Ba2FeNbO6 (P4/mmm, no. 123), ordered P4/mmm structure with 33% unlike-atom pairs
functional: hybrid DFT (HSE06)
remark: not the ground state
largest on-site spin moment: 4.214 Bohr magnetons

CoPd3GeSi3 (Pm)
functional: DFT-PBEsol
V/N: 14.1 A^3/atom

Pd3PtGe2Si2 (Pm, no. 6), uniaxial [100] strain of +1%, laterally clamped
functional: DFT-PBEsol
mean NN distance: 2.462 angstrom
shortest bond length from Ge to its first coordination sphere: 2.487 angstrom
longest Ge–neighbour distance in the first coordination sphere: 2.921 angstrom

YTaO4 (P-4m2, no. 115)
functional: DFT-PBE
hole effective mass (harmonic mean over directions): 1.410 mₑ

PdNiSi2 (Pmc2_1, no. 26), [100] axis strained uniaxially by -0.8%
functional: DFT-PBEsol
density of states within about 0.2 eV of the Fermi energy: 0.280 states/eV per atom
uniaxial normal stress (compression negative): -0.773 GPa

CuPt-ordered In0.5Ga0.5P
functional: DFT-PBEsol
theoretical density: 4.506 g/cc
mean NN distance: 2.402 angstrom
lattice constant a: 3.999 angstrom
length of lattice vector c: 19.68 angstrom
average P-site bond length (4 nearest neighbors): 2.454 angstrom

CdI2-type PtSe2, [1-100] axis strained uniaxially by -3%
functional: optB88-vdW
remark: doubtful: it relaxed to a cell whose proportions differ from the given one's by over 8%
frequency of the lowest Γ-point optical mode (negative values denote imaginary frequencies): 159.9 cm-1

Ag3Bi2SbS6 (P-3m1, no. 164), under 1.5 GPa
functional: RPBE+D3
V/N: 21.7 A^3/atom

Ge2BiSbTe5 (R3m, no. 160)
functional: DFT (LDA)
frequency of the lowest Γ-point optical mode (negative values denote imaginary frequencies): 28.56 cm-1

KGdSeTe (R3m), +1.5% biaxial strain in the (0001) plane
functional: MACE-MPA-0+D3(BJ) (machine-learned potential)
energy relative to the unstrained structure: 2.975 meV/atom
mean in-plane stress (negative in compression): 0.981 GPa

AlB3N4 (Imm2, no. 44), under 2 GPa
functional: PBE+D3(BJ)
remark: doubtful
hole effective mass (harmonic mean over directions): 1.131 mₑ

InTe (P-6m2), -1.5% biaxial strain in the (0001) plane
functional: PBE+D3(BJ)
remark: doubtful
me*: 0.34 mₑ
measured: unstrained InTe (tetragonal, I4/mcm): electron mass 0.09 m_e

BiNbSe4 (P-6m2, no. 187), (0001)-plane biaxial strain: -3.6%
functional: DFT (LDA)
density of states within about 0.2 eV of the Fermi energy: 0.847 states/eV per atom

SnGeSe2 (Pmc21), +1.5% biaxial strain in the (001) plane, other dimensions held
functional: GW (G₀W₀@PBEsol)
computed direct band gap: 1.187 eV

Ca2TiRuO6 (P4/mmm, no. 123)
functional: MACE-MPA-0 (machine-learned potential)
C44: 55.86 GPa
isotropic Poisson ratio (VRH): 0.328
longitudinal sound speed in the polycrystalline material: 7.696 km/s
polycrystalline transverse sound velocity: 3.893 km/s
Debye characteristic temperature from elastic data: 568.5 K

PbSnTe2 (P4/mmm)
functional: DFT (r2SCAN)
lattice constant a: 4.567 angstrom
length of lattice vector c: 6.459 angstrom
theoretical density: 7.163 g/cc
mean NN distance: 3.229 angstrom
shortest bond length from Pb to its first coordination sphere: 3.229 angstrom
longest Pb–neighbour distance in the first coordination sphere: 3.229 angstrom